Calculated properties

Within optB86b-vdW, CHf2NZr in R3m (remark: doubtful: it includes the strain energy of another functional's geometry) is found to have a ΔEf of -1.26 eV/atom.

CdCu2S2Se2Sn in C2 was studied in hybrid DFT (HSE06), where its calculated lowest direct bandgap equals 0.952 eV.

Within rVV10, hexagonal gallium(II) sulfide (+2.4% shear strain between [1-100] and [0001]) is found to have an E_strain of 0.429 meV per atom and a τ_shear of 0.256 GPa.

Within DFT (PBEsol), RbScMnCl6 in P312 is found to have a magnetic moment of 0.56 Bohr magnetons per atom.

Within optPBE-vdW, InScSeTe2 in R-3m is found to have a ΔEf of -0.81 eV/atom.

Within HISS+SOC, chalcopyrite copper gallium telluride (+3% uniaxial strain along [100]) (remark: without LO-TO splitting) is found to have a highest-frequency Γ mode without LO–TO splitting of 214 cm^-1.

Within DFT (PBEsol), gold copper tin antimonide (Au2Cu2SnSb) in I4mm (remark: without LO-TO splitting) is found to have a highest-frequency Γ mode without LO–TO splitting of 184 cm^-1.

intermetallic FePt2Cd in P4/mmm was studied in LDA (VWN), where its magnetic moment equals 0.88 Bohr magnetons per atom.

Within DFT (PBEsol), hafnium tin oxide (HfSnO4) in P2/c is found to have a volume per atom of 13.8 A^3/atom.

magnesium indium tin arsenide (MgIn2SnAs4) in I-42m (+1.5% biaxial strain in the (001) plane) was studied in DFT (PBEsol), where its E_strain equals 2.492 meV per atom and its mean in-plane stress (negative in compression) equals 0.928 GPa.

Within TASK, yttrium scandium aluminum oxide (YSc2AlO6) in R3 is found to have a calculated band gap of 5.65 eV.

Mg2C3 (magnesium sesquicarbide) in C2/m (+3.6% uniaxial strain along [001]) was studied in r2SCAN+D4, where its volume per atom equals 10.9 A^3/atom.

Within DFT-LDA, Be8O7Se in P3m1 is found to have an electron band mass of 0.55 m₀.

Within PET-MAD-S 1.6+D3(BJ) (machine-learned potential), AsS3Zn in C2/m is found to have a min. optical phonon freq. at Γ (imag. as negative) of 49.32 cm^-1.

At4Ca3I2 in P-1 was studied in HSE06+D3, where its average distance between I and its 3 nearest neighbours equals 3.148 Å.

Within DFT (r2SCAN), TaTiSi4 in Amm2 is found to have a bulk resistivity at room temperature of 31.8 μΩ cm.